{"formula": "W", "sg": "Im-3m", "case": "randomly placed Mg atoms on W sites, 12.0 per 100 lattice sites", "xc": "PBEsol", "rms displacement u_rms of atoms from their lattice sites [angstrom]": 0.05, "max. principal strain vs. ideal crystal of equal volume, any cell, ±2 % points [%]": 0.1}
{"formula": "CoSi2", "sg": "#225", "case": "random distribution of Ni on the Co sublattice, concentration 17% on the cobalt sublattice, 5.8 per 100 sites overall", "xc": "PBEsol", "rms displacement u_rms of atoms from their lattice sites [angstrom]": 0.02, "max. principal strain vs. ideal crystal of equal volume, any cell, ±2 % points [%]": 0.3}
{"formula": "ZrN", "sg": "#225", "case": "random distribution of Ta on the Zr sublattice, concentration 24% on the zirconium sublattice, 12.0 per 100 sites overall", "xc": "PBEsol", "rms displacement u_rms of atoms from their lattice sites [angstrom]": 0.04, "max. principal strain vs. ideal crystal of equal volume, any cell, ±2 % points [%]": 0.2}
{"formula": "Co", "sg": "#194", "case": "N atoms dispersed at random in the lattice interstices, 12.0 per 100 host sites, ferromagnetic initial configuration", "xc": "PBEsol", "rms displacement u_rms of atoms from their lattice sites [angstrom]": 0.09, "max. principal strain vs. ideal crystal of equal volume, any cell, ±2 % points [%]": 0.4, "mean coordination number (CN) of an interstitial with Co atoms": 6}
{"formula": "TiSi2", "sg": "#70", "case": "random distribution of Ir on the Ti sublattice, concentration 9% on the titanium sublattice, 2.9 per 100 sites overall", "xc": "PBEsol", "rms displacement u_rms of atoms from their lattice sites [angstrom]": 0.04, "max. principal strain vs. ideal crystal of equal volume, any cell, ±2 % points [%]": 0.5}
{"formula": "Al3Ru2", "sg": "#139", "case": "random distribution of Ru on the Al sublattice, 20% of Al sites or 12.0 defects per 100 total sites, initial magnetic moments parallel", "xc": "PBEsol", "remark": "a cell changed shape, which a film might not allow", "rms displacement u_rms of atoms from their lattice sites [angstrom]": 0.14, "max. principal strain vs. ideal crystal of equal volume, any cell, ±2 % points [%]": 3.8}
{"formula": "CoSi", "sg": "#198", "case": "N atoms dispersed at random in the lattice interstices, 12.0 per 100 host sites, ferromagnetic initial configuration", "xc": "PBEsol", "remark": "not fully relaxed", "rms displacement u_rms of atoms from their lattice sites [angstrom]": 0.27, "max. principal strain vs. ideal crystal of equal volume, any cell, ±2 % points [%]": 1.8, "mean coordination number (CN) of an interstitial with Si atoms": 2.1, "mean coordination number (CN) of an interstitial with Co atoms": 2.4}
{"formula": "AlNi", "sg": "#221", "case": "random distribution of B on the Al sublattice, concentration 12% on the aluminum sublattice, 6.1 per 100 sites overall", "xc": "PBEsol", "remark": "many defects may have changed form on relaxing", "rms displacement u_rms of atoms from their lattice sites [angstrom]": 0.27, "max. principal strain vs. ideal crystal of equal volume, any cell, ±2 % points [%]": 0.7}